DFT results

- orthorhombic Ti2ZrC (Pmmn): r²SCAN net magnetic moment μ 0.00 Bohr magnetons per atom
- brannerite-type magnesium metavanadate: r²SCAN ρ 3.65 g/cm3, energy relative to the most stable decomposition products 13 meV/atom, cohesive energy 5.78 eV atom⁻¹
- hexagonal RuCo3Lu2(10-12) surface (P63/mmc): r²SCAN E_surf 1.85 J m⁻²
- tetragonal CoLaC(100) surface (P42/mmc), without spin polarization: PBEsol work function φ 1.92 eV